Simulation summary

[r²SCAN ΔSCF on HSE06 geometries] Ga-terminated GaAs(001)/Al₂O₃ heterostructure, Ga atom (bonded to 1 O at 1.86 Å, 1 Cl at 2.22 Å and 2 As at 2.41 to 2.42 Å; bonded to the added Cl; 0.8 Å into the GaAs from the interface) at a Ga dangling bond (backed by two As and one O) with added Cl (charge 0; 0.2 Å into the GaAs from the interface) in a stack (remark: atoms' shifts narrowly missed their lab check; one small model of the interface): Ga 2p binding energy minus its average over interior sites of the GaAs without the defect = 0.49 eV